{"compound": "*SiF3 → *SiF2 + *F over Rh(211)", "method": "optB88-vdW//rev-vdW-DF2", "remark": "the same calculation in rev-vdW-DF2 missed its lab check", "activation barrier relative to the adsorbed reactant [eV]": 0.84}
{"compound": "Σ9 (221)[1-10] symmetric tilt grain boundary in CsCl-type IrAl", "method": "DFT (PBEsol)", "remark": "not checked against measurements", "work of separation, W_sep [J/m²]": 3.56}
{"compound": "hydrogen-covered 2×1 silicon (001) surface", "system": "band of the twist of SiH2 bonded to two Si (one mode per cell) at the reacting site before the step H* + H* → H2(g) (with one atom from each of two neighbouring top atoms that aren't dimerised (SiH-H and GeH-H); each site atom also has an outer H), supercell cross-section 2.4 nm²", "method": "rev-vdW-DF2", "remark": "not checked against measurements", "surface-normal component of the infrared intensity per cell [km/mol]": 0.0}
{"compound": "perovskite SrTiO3 with 1 Zr for Ti in 4 formula units", "system": "(001) film at -1% biaxial strain, space group P1, pseudocubic axes a ≤ b", "method": "PBEsol on r²SCAN+rVV10 geometries", "remark": "this method missed its lab check; for one orientation of the dopants", "optical relative permittivity parallel to a": 5.74, "bb component of the electronic dielectric tensor": 5.74, "optical dielectric constant along the c axis": 5.50}